Calculated properties

crystal; space group; method; ΔEf [eV/atom]; measured
MgBr2·6H2O; C2/m; r2SCAN+rVV10; -1.21; formation enthalpy -2407 kJ/mol for MgBr2(H2O)6 (monoclinic, 298.15 K)
Ir2OsTe6; Pnma; r2SCAN meta-GGA; -0.28; -
NaPbP; P6_3mc; rev-vdW-DF2; -0.22; -
SrAg2SiS4; I222; r2SCANh; -1.05; -
CuGaSi2AsP3; P1; r2SCANh; -0.33; -
Al2Si2O7; P-1; HSE06 hybrid DFT; -2.99; Al2Si2O7 (metakaolinite): formation enthalpy -3.125 eV/atom (298 K)
MgSi2B2O8; Pnma; r2SCAN meta-GGA; -2.83; -
monoclinic BaCO3; P21/m; HSE06 hybrid DFT; -2.36; BaCO3 (Pnma): formation enthalpy -2.5264 eV/atom (298 K)
Mn2Al3Ge; P2_1; r2SCAN meta-GGA; -0.16; -
HgTe2; P-4m2; r2SCAN+rVV10; 0.16; -
Na5RhTi2Se8; C2/m; r2SCAN+rVV10; -1.16; -
Cu2In2SnS5; P1; optB86b-vdW; -0.49; -